First-principles data

1. Cs₃BiSbBr₉ [P3m1, no. 156], applied [112̄0]–[11̄00] shear of +3.38%: PBEsol computed min. direct gap 2.097 eV
2. SrMgHfTiO₆ [F4̄3m, no. 216], at p = 8 GPa: HSEsol computed min. direct gap 3.148 eV
3. PbB2GeO6 [R-3], -3% biaxial strain in the (0001) plane: PBEsol lattice strain perpendicular to the (0001) planes 4.130 %
4. Mo4GaSe8 [F-43m]: PBEsol formation enthalpy -0.62 eV per atom
5. LaYAl2O6 [Imm2]: GW (G₀W₀@PBE) computed min. direct gap 5.995 eV
6. zincite (ZnO): PBE+D3(BJ) incompressibility 134 GPa; vs expt.: bulk modulus 142.4 GPa (wurtzite)
7. LaCo₄Ni₆Ge₂ [P4/nmm, no. 129]: PBE unit cell dimension a 8.467 Å, unit-cell edge length c 4.719 Å
8. InAl₃Sb₂As₂ [Amm2, no. 38]: PBE0 computed min. direct gap 1.667 eV
9. CoV₂RuO₆ [R3, no. 146], +1% equibiaxial strain in (0001): rSCAN magnetic moment per atom 0.50 μ_B/atom
10. Sc₃AlSi [Pm3̄m, no. 221]: LDA minimum optical phonon frequency ω_min at the Γ point (imaginary modes negative) 56.41 cm^-1
11. RuCoCdAl [P4mm, no. 99]: MACE-MPA-0 (machine-learned potential) c44 89.90 GPa, ν_VRH 0.304, polycrystalline longitudinal sound velocity 4.795 km s⁻¹, vt (polycrystal) 2.543 km s⁻¹, Debye temperature (elastic) 346.5 K
12. Fe₄PtNi₃ [Cmmm, no. 65], +2% [010] uniaxial strain: PBEsol mean density of states in a window of roughly ±0.2 eV centred on EF 0.648 states/eV per atom, DOS spin polarization near EF -47.17 %, maximum spin magnetic moment on a single atom 2.702 μ_B